{"compound": "MgCuAs (magnesium copper arsenide)", "space_group": "P3m1", "system": "(11-20) surface, 6.2 Å thick layer", "method": "r2SCAN+D3(BJ)-ATM", "calculated minimum direct band gap [eV]": 0.364}
{"compound": "intermetallic Ba3CaMg2", "space_group": "P4/mmm", "system": "neutral Ba vacancy (VBa) (8-fold site), periodic cell with 24 atoms", "method": "r2SCAN", "average nearest-neighbor outward relaxation at the defect site [Å]": -0.686, "largest displacement of a host atom [Å]": 0.689}
{"compound": "intermetallic Ag2CuIn4", "space_group": "C2/m", "system": "(100) surface, 11.9 Å thick layer", "method": "LDA", "DOS within ~0.2 eV of E_F [states/eV per atom]": 0.368}
{"compound": "BaPt2Zn2", "space_group": "I4/mmm", "system": "neutral Ba vacancy, 25-atom cell", "method": "PBEsol", "DOS within ~0.4 eV of E_F [states/eV per atom]": 0.361}
{"compound": "intermetallic Ta2W", "space_group": "P-3m1", "system": "(0001) surface, 8.5 Å thick layer", "method": "EAM (force field)", "surface energy γ [J/m^2]": 2.9}
{"compound": "Pd2Co2Ni2SiGe2", "space_group": "Pm", "method": "SevenNet-0 (machine-learned potential)", "S-wave velocity of the polycrystalline material [km/s]": 2.092, "Debye temperature (elastic) [K]": 300.6}
{"compound": "Cd3ZnSe2Te2", "space_group": "Pmm2", "system": "neutral Cd-on-Te antisite (next to 4 Cd), 32-atom cell, from the pure elements", "method": "LDA", "remark": "doubtful: it includes the strain energy of another functional's geometry", "formation energy E_f [eV]": 2.5}
{"compound": "intermetallic SrY2Sn9", "space_group": "P4/mmm", "system": "neutral Sn vacancy (VSn) (site 4 of 4), vs. pure elements, 24 atoms/cell", "method": "PET-OMat-S (machine-learned potential)", "formation energy E_f [eV]": 0.4}
{"compound": "SiBi3O7", "space_group": "C222_1", "method": "MVS", "DOS within ~0.4 eV of E_F [states/eV per atom]": 0.255}
{"compound": "2H-niobium diselenide", "space_group": "P6_3/mmc", "system": "I replacing Se (ISe), substitution level 1/16", "method": "r2SCAN+D3(BJ)-ATM", "substitutional energy [eV]": -0.2}
{"compound": "intermetallic Ca5In", "space_group": "P4/mmm", "system": "Ag replacing In (AgIn), substitution level 1/4", "method": "HSE06", "DOS within ~0.4 eV of E_F [states/eV per atom]": 0.742}
{"compound": "intermetallic MgAg2Cu", "space_group": "I-4m2", "system": "(100) surface, 5.9 Å thick layer", "method": "HSE06", "remark": "doubtful: it includes the strain energy of another functional's geometry", "surface energy γ [J/m^2]": 1.0}